First-principles data

Q: What does r2SCAN meta-GGA give for ScIr$_{2}$NiB [P4/mmm, No. 123]?
A: The a is 4.111 Å and the c-axis length is 3.909 Å.

Task: estimate the r2SCAN meta-GGA result for GeSb$_{2}$Te$_{4}$ [R-3m, No. 166].
Answer: a 4.295 Å and c-axis length 39.26 Å
Experiment gives it a = 4.25, c = 41 Å (trigonal).